Computed values

crystal  system  method  remark  long-range migration barrier from the deepest site (charge +1) [eV]
hydrogen interstitial (H_i) in amorphous Ga2O3  realization no. 3 of the 180-atom cell  HISS  a learned potential made the glass; the activation energy is too high, to judge by measurements  1.19